First-principles data

interstitial hydrogen near the interface between amorphous ZrO2 and the underlying amorphous Al2O3 (0.6 Å into the amorphous Al2O3 from interface 1, bonded to 1 O at charge +1, bonded to 2 Zr at charge -1) was studied in DFT-HSE06 (remark: one site in one model; this method missed its lab check), where its A_iso(1H) of the atom with the highest spin population, q = 0 equals 974.0 MHz.
interstitial hydrogen near the interface between amorphous HfO2 and the underlying amorphous InGa3Zn2O8 (3.4 Å into the amorphous HfO2 from interface 2, bonded to 1 O at charge +1, bonded to 2 Hf at charge -1) was studied in DFT-HSE06 (remark: one site in one model; this method missed its lab check), where its A_iso(1H) of the atom with the highest spin population, q = 0 equals 878.1 MHz.
interstitial H near the interface of SiO2 on Si0.75Ge0.25(001) strained to Si (5.6 Å into the amorphous SiO2 from interface 1, bonded to 1 O at charge +1, bonded to 1 Si at charge -1) was studied in DFT-HSE06 (remark: one site in one model; this method missed its lab check), where its A_iso(1H) of the atom with the highest spin population, q = 0 equals 1466.8 MHz.
interstitial H near the interfaces of the Si(001)/SiO2/ZrO2 stack (1.7 Å into the amorphous SiO2 from interface 1, the upper (001) face of Si against SiO2, bonded to 1 O at charge +1, bonded to 1 Si at charge -1) was studied in DFT-HSE06 (remark: one site in one model; this method missed its lab check), where its A_iso(1H) of the atom with the highest spin population, q = 0 equals 1454.5 MHz.